Compound	Symmetry	Case	Theory	Calculated band gap [eV]	measured
NaMg2AlTe4	I-42m	-	PBEsol+D3(BJ)	2.1	-
Rb2AuCl	Cmcm	ε_[010] = -2.4%, uniaxial	HSE06	0.8	-
K2NaAuO	P4/mmm	-	r2SCANh	1.7	-
2H-SnS2	P-3m1	-4.5% biaxial strain in the (0001) plane	DD-r2SCANH	2.4	unstrained SnS2 (2H, P-3m1): band gap 2.2 eV (indirect)